Simulation summary

When NaIr2Si2 [I4/mmm] is calculated with r2SCAN, the energy above competing phases is -44 meV/atom and the states at Fermi level is 0.45 per eV per atom. When CuAlGeSiAs4 [I-4, tetragonal] is calculated with r2SCAN, the energy above competing phases is 1 meV/atom. We ran r2SCAN on Li3P2 [Immm, orthorhombic] and found that its energy above competing phases is 43 meV/atom and its states at Fermi level is 0.21 per eV per atom. When Rb2LiPS4 [C2/c, monoclinic] is calculated with r2SCAN, the energy above competing phases is -34 meV/atom. We ran r2SCAN on Pa14Ni8Cu42Al [P-6] and found that its energy above competing phases is 13 meV/atom, its cohesive energy is 4.65 eV/atom and its states at Fermi level is 0.61 per eV per atom. We ran r2SCAN+rVV10 on VO2F [P21/m] and found that its energy above competing phases is 8 meV/atom. When PdPtCuGa [P4/nmm, tetragonal] is calculated with r2SCAN, the energy above competing phases is -5 meV/atom and the states at Fermi level is 0.23 per eV per atom. When SrAgBi2O6 [Cmmm, orthorhombic] is calculated with r2SCAN, the energy above competing phases is 63 meV/atom.